Simulation summary

GFN1-xTB (tight binding) predicts that TiWSe$_4$ (space group Cmmm) has a wavenumber of the lowest-lying optical phonon at the Brillouin zone centre (negative if imaginary) of -71.51 cm^-1.
HSE06+D3 gives COSe (space group R3m) (+4.5% biaxial strain in the (10-10) plane) a wavenumber of the lowest-lying optical phonon at the Brillouin zone centre (negative if imaginary) of 63.05 cm^-1.
MACE-MPA-0 (machine-learned potential) gives Ta3V2Mo4 (space group P-3m1) a wavenumber of the lowest-lying optical phonon at the Brillouin zone centre (negative if imaginary) of 99.45 cm^-1.
PET-OMat-S (machine-learned potential) gives Ni$_3$IrSi$_2$ (space group P$\bar{6}$m2) a wavenumber of the lowest-lying optical phonon at the Brillouin zone centre (negative if imaginary) of 28.48 cm^-1.
PBEsol predicts that RhCo$_2$Fe (space group Pnma) has a wavenumber of the lowest-lying optical phonon at the Brillouin zone centre (negative if imaginary) of 73.60 cm^-1.
CHGNet 0.3.0 (machine-learned potential) predicts that CuPt-ordered Ga2PAs (space group R3m) (at 0.5 GPa) has a wavenumber of the lowest-lying optical phonon at the Brillouin zone centre (negative if imaginary) of 49.89 cm^-1.
PBEsol gives Pt$_3$Fe$_8$Ni (space group P2/m) a wavenumber of the lowest-lying optical phonon at the Brillouin zone centre (negative if imaginary) of 72.29 cm^-1.
PBEsol gives Mo$_5$Ti$_3$ (space group Imm2) a wavenumber of the lowest-lying optical phonon at the Brillouin zone centre (negative if imaginary) of 103.3 cm^-1.